Calculated properties

Task: estimate the BEEF-vdW result for the (010) AgPtY surface in Cmcm (9.5 Å thick).
Answer: density of states within about 0.2 eV of the Fermi energy 0.470 states/eV per atom

Q: What does WC give for a slab model of the (11-20) surface of GaPt2Mg4Ge (approximately 11 Å thick, indexed in the ordered unit cell, with Cd on the outermost Mg sites) (remark: doubtful)?
A: The density of states within about 0.2 eV of the Fermi energy is 0.374 states/eV per atom.